## MgSn₃Cl₈ [C222]
r2SCAN+rVV10 shifted to the HSE06 gap results
calculated onset above band gap: 0.05 eV
onset of direct absorption at 10 per μm: 2.72 eV
direct absorption at 589 nm: 0.00 per μm
efficiency of an ideal solar cell 0.5 μm thick by direct absorption: 13.2 %